- amorphous SiO$_{2}$ surface bearing 4.1 OH groups per nm², reaction O-H* + InCp → O-In* + CpH (InCp = (cyclopentadienyl)indium), 1.45 nm² cell, gas at 10 Pa: transition-state theory on optB88-vdW//r2SCAN+rVV10 (remark: r2SCAN+rVV10 missed its lab check on sticking probabilities; one patch of a glass that a learned potential made; the adsorbed and transition states count from slightly different forms of the surface; the slab has a lower form) log10 of net reaction events per site per second at 150 °C, disregarding competing reactions 3.7, log10 of net reaction events per site per second at 250 °C, disregarding competing reactions 3.2, log10 of net reaction events per site per second at 350 °C, disregarding competing reactions 2.9, log10 of net reaction events per site per second at 450 °C, disregarding competing reactions 2.7
- clean (0001) surface of ruthenium, reaction SiMe2(tBu)(NMe2) → SiMe2(tBu)* + NMe2* (SiMe2(tBu)(NMe2) = (tert-butyl)(dimethylamino)dimethylsilane), 1.01 nm² cell, gas at 10 Pa: transition-state theory on rev-vdW-DF2//r2SCAN+rVV10 (remark: this method missed its lab check on sticking probabilities; a lower path may exist; crowded by its periodic images; with estimated vibrations) log10 of net reaction events per site per second at 150 °C, disregarding competing reactions -5.7, log10 of net reaction events per site per second at 250 °C, disregarding competing reactions -5.2, log10 of net reaction events per site per second at 350 °C, disregarding competing reactions -4.9, log10 of net reaction events per site per second at 450 °C, disregarding competing reactions -4.6
- amorphous Al$_{2}$O$_{3}$ surface bearing 7.2 OH groups per nm², reaction MoCl5 → MoCl4* + Cl* at a full inhibitor layer of CF3C2H4SH (bound by CF3C2H4SH + OH* → C3H4SF3* + H2O; 2.7 per nm²), 1.11 nm² cell, gas at 10 Pa: transition-state theory on rev-vdW-DF2//r2SCAN+rVV10 (remark: not checked against measurements; a product has no bond to the surface, and might desorb; a surface atom is drawn up, over an unknown barrier; from a constrained structure, not a true saddle; one patch of a glass that a learned potential made; other bonds change too; the product can fall back, so it assumes a further step that takes 1 s; the slab has a lower form; with estimated vibrations) log10 of net reaction events per site per second at 250 °C, disregarding competing reactions -2.3, log10 of net reaction events per site per second at 400 °C, disregarding competing reactions -3.7, log10 of net reaction events per site per second at 550 °C, disregarding competing reactions -5.6
- amorphous HfO2 with 6.7 OH per nm², reaction Ru(EtCp)2 → Ru(EtCp)* + EtCp* (Ru(EtCp)2 = bis(ethylcyclopentadienyl)ruthenium), 1.19 nm² cell, gas at 10 Pa: transition-state theory on HSE06-D3(BJ)//r2SCAN+rVV10 (remark: r2SCAN+rVV10 missed its lab check on sticking probabilities; crowded by its periodic images; one patch of a glass that a learned potential made; the product can fall back, so it assumes a further step that takes 1 s; the saddle may be that of another motion; with estimated vibrations) log10 of net reaction events per site per second at 150 °C, disregarding competing reactions -36.7, log10 of net reaction events per site per second at 250 °C, disregarding competing reactions -30.0, log10 of net reaction events per site per second at 350 °C, disregarding competing reactions -26.5, log10 of net reaction events per site per second at 450 °C, disregarding competing reactions -24.8
- β-Si3N4(0001) with 6.0 OH and 6.0 NH per nm², carrying the product of Ru(dmbd)(CO)3 → Ru(dmbd)(CO)2* + CO, reaction Ru(dmbd)(CO)2* + H2 → RuH(CO)2(dmbd·H)*, 1.50 nm² cell, gas at 10 Pa: transition-state theory on rev-vdW-DF2//r2SCAN+rVV10 (remark: not checked against measurements; a lower path may exist; the product can fall back, so it assumes a further step that takes 1 s; the saddle may be that of another motion; the slab has a lower form) log10 of net reaction events per site per second at 150 °C, disregarding competing reactions -6.6, log10 of net reaction events per site per second at 250 °C, disregarding competing reactions -7.3, log10 of net reaction events per site per second at 350 °C, disregarding competing reactions -7.8, log10 of net reaction events per site per second at 450 °C, disregarding competing reactions -8.2
- clean (110) surface of tungsten, reaction AlMe2(OiPr) → AlMe(OiPr)* + Me* (AlMe2(OiPr) = isopropoxodimethylaluminium) at a full inhibitor layer of (dimethylamino)trimethylsilane (bound by SiMe3(NMe2) → SiC5H14N* + ½ H2; 2.0 per nm²), 1.48 nm² cell, gas at 10 Pa: transition-state theory on rev-vdW-DF2//r2SCAN+rVV10 (remark: not checked against measurements; from a constrained structure, not a true saddle; the product can fall back, so it assumes a further step that takes 1 s; the top may be a constrained point on the way into the layer; with estimated vibrations) log10 of net reaction events per site per second at 150 °C, disregarding competing reactions -5.5, log10 of net reaction events per site per second at 250 °C, disregarding competing reactions -4.9, log10 of net reaction events per site per second at 350 °C, disregarding competing reactions -6.4